When Ge–Si bond cleavage in GeH(OH)2-SiH3 (a cluster model of SiGe) by F⁻ in aqueous solution (associative pathway, 3 additional explicit waters, etchant concentration 1 mol/L) is calculated with PBE0-D3(BJ)/SMD//B3LYP-D4 (remark: this method missed its lab check; the change with temperature is unreliable; ωB97M-V's barriers for Ge and SiGe are far above those from measured etch rates), the log10(k_Eyring/s⁻¹) per bond at 80 °C with 1 mol/L etchant is -7.8. We ran B3LYP-D4/C-PCM on the second intermediate in the aqueous cleavage of the Si-Ge bond of Si(OH)3-GeH3 (a cluster model of SiGe) by F⁻ (3 further explicit waters, etchant at 1 mol/L, associative path; at this point: with the bond broken and a new group on the center) and found that its distance between the central Si and the leaving Ge is 4.243 Å, its new-bond length d(Si–F) is 1.609 Å and its bond angle between the newly attached and departing groups is 137 °. When La on Hf's site in monoclinic HfO2 (space group P21/c) (charge +1, spin 1, about C1 symmetry, nucleus: Hf with 7 O at 2.00 to 2.31 Å, 2.11 Å from the atom with the most spin) is calculated with HSE06 hybrid DFT (remark: a lower, rearranged state exists; the isotropic part lacks core polarization), the isotropic hyperfine coupling constant of ¹⁷⁷Hf is -11.9 MHz and the ¹⁷⁷Hf dipolar HFC A_dip (A∥ = A_iso + 2A_dip) is -0.58 MHz. When an O atom (bonded to O, and to 2 Co of the surface) of intact adsorbed O2 on clean Co(0001) surface (surface coverage 1.19 nm⁻²) is calculated with RPBE ΔSCF on r2SCAN+rVV10 geometries (remark: not checked against measurements; at best metastable, as a reacted form is lower), the shift in O 1s core ionisation energy (binding energy plus adsorbate-free surface work function) relative to oxygen attached to 2 H in H2O gas is -4.27 eV.